Computed values

r2SCAN ΔSCF predicts that a Zn atom (neighbours O at 1.94, 1.94 and 2.09 Å; H at 1.62 Å; nearest metal Zn at 2.85 Å; 1.62 Å from the defect) at interstitial H (charge -1; as H on metal; nearest metals Zn at 1.6 Å, Zn at 1.7 Å, In at 3.2 Å, In at 3.4 Å and Zn at 3.4 Å) in low-density a-InGaZnO4 (ρ = 5.53 g/cm³) (remark: not checked against measurements; a learned potential made the glass; usually not the lowest form at this charge; without the cell's charged background, about 0.2 eV higher per unit of positive charge) has a core-level Zn 2p binding-energy shift (relative to its element's mean in the defect-free film) of 0.19 eV.
PBEsol predicts that a perovskite cell of 4 SrTiO3 units with 1 of its titanium atoms replaced by hafnium (P1 phase, (110) film, biaxial strain of -2%) (remark: not checked against measurements; for one orientation of the dopants) has a lowest zone-center optical phonon (20-atom cell, no LO-TO splitting) of 51 cm-1 and a highest zone-center optical phonon (20-atom cell, no LO-TO splitting) of 864 cm-1.
r2SCAN on HSE06 geometries predicts that B(i) in baddeleyite-type HfO2 (charge state +2, total spin 1/2, approximate point group C1) (remark: this charge is never the stable one) has a net spin on all the B atoms of 0.50 electrons, a net spin on all the Hf atoms of 0.16 electrons and a net spin on all the O atoms of 0.34 electrons.
r2SCAN gives interstitial H in amorphous In-Ga-Zn oxide (In:Ga:Zn = 5:1:6) (charge -1, as a hydroxyl whose O is bonded to Zn at 2.05 Å, In at 2.15 Å, Zn at 2.24 Å, with the next O 2.27 Å from H) (remark: a learned potential made the glass; this method's wavenumbers just missed their lab check) a harmonic O-H stretch wavenumber of 3585 cm-1, a O-H bond length of 0.974 Å and a Bader charge of H of 0.57 e.
r2SCAN predicts that an interstitial H2 molecule in amorphous In-Ga-Zn oxide (In:Ga:Zn = 2:3:1) (averaged over sites bordering voids) (remark: a learned potential made the glass; not checked against measurements) has a lowest single-hop barrier (charge 0, from H2 to one H on metal and a hydroxyl) of 0.60 eV and a lowest single-hop barrier (charge 0, H2 moves to another place) of 1.01 eV.
r2SCAN gives N(i) in Nb [Im-3m] (1 bar N2 atmosphere, in the absence of compound formation) (remark: this method missed its lab check on heats of solution; beyond the dilute limit, so only a formal value) a log10 of the solubility in N atoms per host atom (100 °C) of 34.5, a log10 of the solubility in N atoms per host atom (400 °C) of 17.4 and a log10 of the solubility in N atoms per host atom (800 °C) of 9.5.
r2SCAN ΔSCF on r2SCAN+rVV10 geometries gives a Xe atom (no bond to the surface) of reacted XeF2 (split into Xe (with no bond to the surface) and 2 × F (on Al)) on Al2O3 (amorphous, 7.2 surface F per nm²) (coverage 0.90 × 10¹⁴ cm⁻²) (remark: not checked against measurements; one small patch, and a learned potential made the glass; the surface is metastable, as it has a lower form; other products may be lower) a core-level Xe 3d5/2 binding-energy shift (relative to Xe bonded to 2 F in gaseous XeF2) of -3.74 eV, an initial-state part of the Xe 3d5/2 shift (relative to Xe bonded to 2 F in gaseous XeF2) of -3.06 eV and a final-state (screening) part of the Xe 3d5/2 shift (relative to Xe bonded to 2 F in gaseous XeF2) of -0.68 eV.
r2SCAN predicts that an In atom (bonded to 4 O and 1 H; to 5 O without the defect; 2.06 Å from the defect) at an O vacancy holding two H (charge 0; as two H on metals; the missing O was bonded to 4 In; nearest metals In at 2.2 Å, In at 2.2 Å, In at 2.2 Å, In at 2.3 Å and In at 3.7 Å) in amorphous mixed oxide of indium, gallium and zinc in the atomic proportions 4:1:1 (remark: such values missed their lab check, which had only other elements; a learned potential made the glass; includes a lasting rearrangement of the glass) has a quadrupole coupling C_Q of ¹¹⁵In of 291 MHz and a field-gradient asymmetry η of 0.65.
transition-state theory on HSE06-D3(BJ)//r2SCAN+rVV10 gives the reaction Ru(CO)3(tmm·H)* + H2 → RuH(CO)3(tmm·H)* + H* (with that H on an atom that held the fragment) on β-Si3N4(0001) with 6.0 OH and 6.0 NH per nm², carrying the product of O-H* + Ru(tmm)(CO)3 → O-Ru(CO)3(tmm·H)* (supercell area 1.50 nm², p_gas = 10 Pa) (remark: not checked against measurements; the product can fall back, so it assumes a further step that takes 1 s; the slab has a lower form; with estimated vibrations) a log10 of the net rate per site in s⁻¹, ignoring competing reactions (150 °C) of -7.8, a log10 of the net rate per site in s⁻¹, ignoring competing reactions (250 °C) of -7.9, a log10 of the net rate per site in s⁻¹, ignoring competing reactions (350 °C) of -8.0 and a log10 of the net rate per site in s⁻¹, ignoring competing reactions (450 °C) of -8.1.
rev-vdW-DF2 gives CH3CH2OH(ads) → CH2CH2OH(ads) + H(ads) on the Mo(110) surface (remark: this method missed its lab check) an activation barrier from the adsorbed reactant of 0.63 eV and an energy of the transition state relative to the gas-phase reactant of -0.29 eV.
HISS predicts that an O vacancy holding one H in amorphous In-Ga-Zn oxide (In:Ga:Zn = 2:1:1) (mean over sites) (remark: a learned potential made the glass; not checked against measurements; some of its traps are shallow in r2SCAN, and may ionise in a larger cell) has a transition level below conduction band (+1/-1) of -0.57 eV and a transition level below conduction band (+1/-1, after any downhill hop at each charge) of -0.65 eV.
transition-state theory on rev-vdW-DF2//r2SCAN+rVV10 gives (2,4-dimethylpentadienyl)(ethylcyclopentadienyl)ruthenium adsorbed on a full inhibitor layer of acetic acid (bound by AcOH + OH* → C2H3O2* + H2O; 3.4 per nm²) on a-SiO2 (4.1 OH/nm²) (supercell area 1.45 nm², p_gas = 10 Pa) (remark: not checked against measurements; crowded by its periodic images; one patch of a glass that a learned potential made; the slab has a lower form; with estimated vibrations) a log10 of the equilibrium fractional coverage by the intact molecule, ignoring reactions (250 °C) of -9.4.
r2SCAN gives Mg(Al)–O(N) in AlN (aluminum nitride) (net charge 0 e) (remark: such values missed their lab check, which had only other elements) an initial-state Al 2p binding-energy shift from the perfect crystal (mean over 3 atoms 2.4 Å from the defect's centre) of 0.60 eV, an initial-state Al 2p binding-energy shift from the perfect crystal (one atom 3.3 Å from the defect's centre) of -0.17 eV and an initial-state Al 2p binding-energy shift from the perfect crystal (mean over 2 atoms 4.0 Å from the defect's centre) of -0.23 eV.
r2SCAN predicts that [1-210] symmetric tilt grain boundary with (10-14) boundary plane in hcp Os (remark: not checked against measurements) has a work of separation to the crystal's plain, relaxed faces of 5.41 J/m² and a work of cleaving the perfect crystal on the boundary's planes of 7.64 J/m².
harmonic transition-state theory on RPBE//rev-vdW-DF2 predicts that the reaction SiClI* → SiI* + Cl* on Si-terminated hexagonal MoSi2(10-11) has a log10 of the backward rate constant in s⁻¹ (300 °C, per site at unit coverages) of 6.7.
r2SCAN+rVV10 gives polar orthorhombic (Pca21) Hf0.5Zr0.5O2 with Te on 12.5% of the cation sites (stress-free, one quasi-random Hf14Zr14Te4O64 cell, uniform polarization reversal with the polar and spacer layers swapping roles) (remark: not checked against measurements; another path to the same state is lower) a switching barrier of 116.1 meV per formula unit.